Simulation summary

Crystal; Symmetry; Method; Remark; Result
orthorhombic Cd₂ZnF₆; Immm, No. 71; PET-MAD-S 1.6 (machine-learned potential); doubtful: it includes the strain energy of another functional's geometry; formation energy -2.48 eV atom⁻¹
monoclinic GeSi₂N₄; Pm, No. 6; DFT (LDA); -; "shortest Si–X distance (X in the first shell) 1.715 Å; distance from Si to its farthest first-shell neighbor 1.767 Å"